## SrBe2H6 [C2/m, #12]
DFT-HSE06 results
calculated band gap: 4.17 eV

## Ba2AuIn3 [Cm]
DFT-r2SCAN results
electrons per atom (filled shells, In 5p): 2.5
band centre from the Fermi level (filled shells, In 5p): -2.09 eV

## Ag3Sn [P-6m2]
DFT-r2SCAN results
electrons per atom (filled shells, Ag 4d): 9.9
band centre from the Fermi level (filled shells, Ag 4d): -4.71 eV
electrons per atom (filled shells, Sn 5s): 1.6
band centre from the Fermi level (filled shells, Sn 5s): -6.97 eV
electrons per atom (filled shells, Sn 5p): 2.7
band centre from the Fermi level (filled shells, Sn 5p): -3.87 eV

## La2ScSn2 [Immm, #71]
DFT-r2SCAN results
sizes of spin moments (with spin-orbit coupling, Sc): 0.35 μB

## Ni4CuGe [C2/m]
DFT-r2SCAN results
interband ε2 (3 eV): 10
interband ε2 (5 eV): 8.3

## Rb2SiO3 [P21/c, #14]
DFT-r2SCAN results
mean Bader basin volume (Rb): 26.3 Å³
mean Bader basin volume (Si): 2.9 Å³
mean Bader basin volume (O): 18.5 Å³

## La2Ir3Pd2B4 [Fmmm, #69]
DFT-r2SCAN results
interband ε2 (0.5 eV): 55
interband ε2 (0.75 eV): 28
interband ε2 (1 eV): 24
interband ε2 (1.25 eV): 18
interband ε2 (1.5 eV): 19
interband ε2 (2 eV): 15

## orthorhombic RuB2
DFT-r2SCAN results
states at the Fermi level: 0.18 per eV per atom

## MgFeAlO4 [P4122, #91]
r²SCAN+U results
distance to the next valence band of its spin: 0.02 eV

## Sc5Ru6Si [Immm, #71]
DFT-r2SCAN results
remark: metallic, and in good metals electrons carry most of the heat
bulk over shear modulus: 2.44
longitudinal sound speed: 5.80 km/s
transverse sound speed: 2.98 km/s
mean sound speed: 3.34 km/s
Debye temperature: 399 K
minimum lattice thermal conductivity: 1.1 W/(m K)

## Cr2PaIO8 [Cmmm, #65]
r²SCAN shifted to the HSE06 gap results
onset of direct absorption at 1 per μm: 3.07 eV
calculated onset above band gap: 0.46 eV
onset of direct absorption at 10 per μm: 3.33 eV
direct absorption at 589 nm: 0.00 per μm
efficiency of an ideal solar cell 0.5 μm thick by direct absorption: 3.1 %

## SrCaIrZn [R3m, #160]
r²SCAN+rVV10 results
absorption of a small sphere in water (400 to 700 nm): 26 μm²/μm³
absorption of a small sphere in water (700 to 1350 nm): 9.9 μm²/μm³

## UCmO4 [R-3m]
r²SCAN+U results
energy above hull: 0.0 meV/atom
density: 11.26 g/cm³
net moment: 0.00 μB per formula unit

## Ag2HgI4 [I-4, #82]
r²SCAN+rVV10 results
gap slope with pressure: -6.8 meV/GPa
calculated gap slope with log volume: 0.14 eV
calculated least direct gap slope with log volume: 0.14 eV
hydrostatic bulk modulus: 19.9 GPa

## TiGeF6 [Fm-3m, #225]
r²SCAN+U results
electrons per atom (filled shells, Ti 3d): 1.7
band centre from the valence band top (filled shells, Ti 3d): -4.86 eV
electrons per atom (filled shells, Ge 4s): 1.9
band centre from the valence band top (filled shells, Ge 4s): -3.88 eV
electrons per atom (filled shells, Ge 4p): 0.7
band centre from the valence band top (filled shells, Ge 4p): -5.18 eV

## ordered Zr0.5Ti0.5Ta [F-43m, #216]
DFT-r2SCAN results
electrons per atom (filled shells, Zr 4d): 3.2
band centre from the Fermi level (filled shells, Zr 4d): -1.65 eV
electrons per atom (filled shells, Ti 3d): 2.8
band centre from the Fermi level (filled shells, Ti 3d): -1.25 eV
electrons per atom (filled shells, Ta 5d): 4.1
band centre from the Fermi level (filled shells, Ta 5d): -1.52 eV

## Tl3VS4 [I-43m]
r²SCAN+rVV10 results
gap slope with pressure: -63.0 meV/GPa
calculated gap slope with log volume: 1.88 eV
calculated least direct gap slope with log volume: 1.88 eV
hydrostatic bulk modulus: 29.9 GPa

## MoNi9In2 [P4/mmm, #123]
DFT-r2SCAN results
electrons per atom (filled shells, In 5p): 2.5
band centre from the Fermi level (filled shells, In 5p): -4.13 eV

## Ni5Al [Cmmm, #65]
DFT-r2SCAN results
shear modulus: 99.3 GPa
Young's modulus: 257 GPa
Poisson ratio: 0.29
density: 8.20 g/cm³
hydrostatic bulk modulus: 205 GPa
universal anisotropy index: 1.1

## MgMnAs2O7 [P21/c, #14]
r²SCAN+U results
volume: 12.2 Å³/atom

## FrUI6 [C2, #5]
DFT-HSE06 results
calculated band gap: 1.73 eV

## La3Pd2Zn2Si4 [Immm, #71]
DFT-r2SCAN results
states at the Fermi level per eV per atom of its element (La 5d): 0.88
states at the Fermi level per eV per atom of its element (La 4f): 0.081
states at the Fermi level per eV per atom of its element (Pd 4d): 0.32
states at the Fermi level per eV per atom of its element (Zn 3d): 0.013
states at the Fermi level per eV per atom of its element (Si 3p): 0.32

## Sc2Fe3Co [P63/mmc, #194]
DFT-r2SCAN results
volume: 14.5 Å³/atom

## CsRbYb2P2 [P4mm, #99]
r²SCAN+rVV10 results
band centre from the valence band top (filled shells, Yb 4f): -0.09 eV
electrons per atom (filled shells, P 3p): 4.2
band centre from the valence band top (filled shells, P 3p): -2.67 eV

## Cu2P3O10 [P21/m]
DFT-r2SCAN results
site moments (Cu): 0.92 μB

## Ca5YPd6 [Cmmm, #65]
DFT-r2SCAN results
states at the Fermi level: 0.26 per eV per atom

## LuInI6 [C2, #5]
r²SCAN shifted to the HSE06 gap+SOC results
refractive index at 589 nm (nearly perpendicular to the ab plane): 2.34
refractive index at 589 nm (at 3° from a): 2.49
refractive index at 589 nm (along b): 2.50

## Mn2CoGaC [P4/mmm]
DFT-r2SCAN results
magnetisation: 1.47 T
spin polarisation at Fermi level: -27 %

## RhAu2Zn3 [P4/mmm, #123]
DFT-r2SCAN results
states at Fermi level with spin-orbit coupling: 0.24 per eV per atom

## La2FeIr4Ge3 [P-4m2, #115]
DFT-r2SCAN results
states at the Fermi level per eV per atom of its element (La 5d): 0.70
states at the Fermi level per eV per atom of its element (La 4f): 0.076
states at the Fermi level per eV per atom of its element (Fe 3d): 0.81
states at the Fermi level per eV per atom of its element (Ir 5d): 0.31
states at the Fermi level per eV per atom of its element (Ge 4s): 0.031
states at the Fermi level per eV per atom of its element (Ge 4p): 0.33

## Ca3In3Ga8 [Immm]
DFT-r2SCAN results
reflectance (450 nm): 66 %
reflectance (550 nm): 65 %
reflectance (633 nm): 65 %
reflectance (650 nm): 65 %

## C20H26N4O6 [P-1]
r²SCAN+rVV10 results
energy of formation: -0.33 eV/atom